First-principles data

## akimotoite (MgSiO3), point defect Fe(Si), 12.5% Fe doping
HSE results
cell spin magnetic moment: 2 μ_B
maximum site-projected spin moment: 2.053 μ_B

## Cr2MnS4 in #2, point defect V(Cr)[0], simulation box of 28 atoms
LDA results
remark: doubtful: the moment doesn't fit the electron count, so bands are partly filled on this k-mesh
calculated HOMO-LUMO energy gap ΔEHL: 0.000 eV

## InHf3N in #63, point defect Pb(In), sublattice concentration 1/6
r²SCAN results
lattice constant a: 3.335 Å
b: 11.79 Å
length of lattice vector c: 9.031 Å
⟨d⟩ from the doped site to its 11 NNs: 3.107 Å
relative change in volume per atom: 0.328 %

## AgCuNa10As4 in #10
PET-OMat-S (machine-learned potential) results
volume: 23.8 A^3/atom

## WMoCuYO8 in #1
GW (G0W0 from r²SCAN) results
calculated E_gap: 1.73 eV

## Zn4Ca3 in #12
r²SCAN results
average DOS within approximately ±0.4 eV of the Fermi level: 0.642 states/eV per atom

## GaCuZr4 in #124, (101) surface, film thickness 6.1 Å
r²SCAN+rVV10 results
surface energy per unit area: 1.96 J m⁻²

## Ru6Ti2B in #225
PBEsol+SOC results
average DOS within approximately ±0.4 eV of the Fermi level: 1.129 states/eV per atom

## Zr2Hf3S9Te, atomically thin sheet
GGA-PBEsol results
remark: doubtful
ionization potential (IP): 5.19 eV

## SrN in #12, (001) surface, film thickness 19.9 Å
r²SCAN results
mean distance to the closest neighbouring atom: 2.204 Å
film thickness (nucleus to nucleus): 18.49 Å
shortest interatomic distance: 1.208 Å

## AuKBr3 in #12, (100) surface, film thickness 10.8 Å
PET-OMat-S+D3(BJ) (machine-learned potential) results
surface energy per unit area: 0.23 J m⁻²

## InAgSe2 in #166, point defect Hg(Ag), sublattice concentration 1/7
optB88-vdW results
average DOS within approximately ±0.4 eV of the Fermi level: 0.327 states/eV per atom

## ZnAg4 in #12, point defect Cu(Zn), sublattice concentration 1/7
GGA-PBEsol results
substitutional energy: 0.37 eV

## CaGeO3 perovskite in #62, point defect Te(Ca), sublattice concentration 1/8
PET-MAD-S 1.6 (machine-learned potential) results
substitutional energy: 9.32 eV

## Sn2ZrS6 in #162
evGW0@PBEsol results
calculated E_gap: 1.81 eV

## SnPd5P in #123, point defect Sb(Sn), sublattice concentration 1/4
HSE results
average DOS within approximately ±0.4 eV of the Fermi level: 0.342 states/eV per atom

## Nb2CN in #187, point defect V(N)[0] (site 1 of 2), vs. pure elements, 48 atoms/cell
r²SCAN results
formation energy: 3.94 eV

## MnLa2MgO6 in #148
GGA-PBEsol results
calculated largest Eg near the Fermi energy: 1.694 eV
calculated HOMO-LUMO energy gap ΔEHL: 1.694 eV

## Au3O4 in #14, point defect Ag(Au) (site 2 of 2), sublattice concentration 1/12
HSE results
remark: doubtful: it includes the strain energy of another functional's geometry
substitutional energy: -1.15 eV

## WTa5As6 in #38
rVV10 results
calculated E_gap: 0.00 eV

## SnPd2Hf, film with its surfaces parallel to the (110) planes, thickness ≈ 9 Å
LDA results
average DOS within approximately ±0.2 eV of the Fermi level: 0.615 states/eV per atom

## InAu2Ca in #225, point defect Cd(Au), sublattice concentration 1/16
GGA-PBEsol results
substitutional energy: 0.54 eV

## HgCd4S4Te in #44, (100) surface, film thickness 8.5 Å
r²SCAN+rVV10 results
ionization potential (IP): 5.51 eV

## NbTiGe in #189
r²SCAN results
volume: 16.4 A^3/atom

## Co2BaSi2 in #139, point defect Ga(Si), sublattice concentration 1/10
SOGGA results
substitutional energy: 0.81 eV

## BiZnZr6Sb in #174
r²SCAN results
average DOS within approximately ±0.4 eV of the Fermi level: 0.626 states/eV per atom
ΔE_mix vs. P-62m Zr6ZnSb2 and P-62m Zr6ZnBi2: -0.019 meV/atom

## AlRbSbH in #160, point defect V(Sb)[0], simulation box of 32 atoms
LDA results
remark: doubtful: the moment doesn't fit the electron count, so bands are partly filled on this k-mesh
cell spin magnetic moment: 0.559 μ_B
maximum site-projected spin moment: 0.031 μ_B

## MgLa14Bi in P4/mmm, neutral La interstitial, 32-atom cell, from the pure elements
LDA results
remark: doubtful: it includes the strain energy of another functional's geometry
formation energy: 0.35 eV

## MnRbSe2 in #119, (100) surface, film thickness 5.9 Å
HSE results
net spin moment: 1.00 μB/atom

## tetrataenite (FeNi), point defect As(Fe), sublattice concentration 1/16
MACE-MPA-0 (machine-learned potential) results
substitutional energy: 0.06 eV

## D022 Al3Nb, point defect Ni(Al) (site 1 of 2), sublattice concentration 1/27
GGA-PBEsol results
average DOS within approximately ±0.4 eV of the Fermi level: 0.359 states/eV per atom

## SnZr4S8 in #166, point defect Bi(Zr) (site 1 of 2), sublattice concentration 1/8
GGA-PBEsol results
average DOS within approximately ±0.4 eV of the Fermi level: 0.346 states/eV per atom